Simulation summary

At the N12 level, a neutral Rh vacancy (12-fold site) in Ce4Rh12Si (space group No. 229) (34-atom cell) shows an electronic density of states near the Fermi level (within about 0.4 eV) of 1.286 states/eV per atom. According to HSE06 hybrid DFT, a neutral Pt-on-La antisite in La2Pt3NiSi4 (space group No. 115) (30-atom cell) has an electronic density of states near the Fermi level (within about 0.4 eV) of 0.369 states/eV per atom. At the r2SCAN meta-GGA level, substitutional Au on the Cr site (4-fold site) in Cr23C6 (space group No. 225) (1 in 23) shows an electronic density of states near the Fermi level (within about 0.4 eV) of 0.799 states/eV per atom. According to HSE06 hybrid DFT, a neutral Zr vacancy in ZrNbW4 (space group F-43m) (24-atom cell) has an electronic density of states near the Fermi level (within about 0.4 eV) of 0.382 states/eV per atom. At the r2SCAN meta-GGA level, Fr2CuF5 (space group P4/mmm) (remark: doubtful: the cell's symmetry or starting geometry may have kept it from a lower structure) shows an electronic density of states near the Fermi level (within about 0.4 eV) of 0.249 states/eV per atom and a spin polarization around the Fermi energy of 49.64 %. According to r2SCAN meta-GGA, substitutional Ga on the In site (site 2 of 2) in Ni15In4Sn (space group No. 123) (12.5% Ga) has an electronic density of states near the Fermi level (within about 0.4 eV) of 0.718 states/eV per atom, a spin polarization around the Fermi energy of -47.11 %, a net spin magnetization integrated over the cell of 7.808 μB and a maximum spin magnetic moment on a single atom of 0.415 μB. At the HSE03 level, a neutral Al vacancy (next to 8 Al, 2 Mo and 2 Ta) in TaNbMoAl9 (space group Fmm2) (36-atom cell) shows an electronic density of states near the Fermi level (within about 0.4 eV) of 0.145 states/eV per atom. According to r²SCAN+SOC, Ga substituting for Ge (site 2 of 3) in La2PdAu3Ge4 (space group P-4m2) (1 in 16) has an electronic density of states near the Fermi level (within about 0.4 eV) of 0.410 states/eV per atom.